Computed values

DFT (PBEsol) predicts that Zr₃SiO₈ [Amm2] has an average volume per atom of 10.7 Å^3/atom.
PBE+D3(BJ) predicts that GaAlSeS [P3m1] ((0001) biaxial strain, ε = +2.4%) has an average volume per atom of 23.7 Å^3/atom.